First-principles data

Na4FeOF4 (space group P-1) by r²SCAN+U -> maximum local magnetic moment 3.32 μ_B, μ_0M_s 0.00 T, FM stabilisation energy against the most favourable competing order -31 meV per magnetic atom
Cs2TlFeF6 (space group Fm-3m) by r²SCAN+rVV10 -> maximum local magnetic moment 4.01 μ_B, μ_0M_s 0.00 T, FM stabilisation energy against the most favourable competing order -6 meV per magnetic atom
GdZrAu2Ga2 (space group P-6m2) by DFT-r2SCAN -> maximum local magnetic moment 7.20 μ_B, μ_0M_s 0.76 T, absolute value of the spin polarization at EF 45 %, FM stabilisation energy against the most favourable competing order 10 meV per magnetic atom
Na3Li5Fe4O12 (space group C2) by r²SCAN+U -> maximum local magnetic moment 3.96 μ_B, μ_0M_s 0.00 T, FM stabilisation energy against the most favourable competing order -5 meV per magnetic atom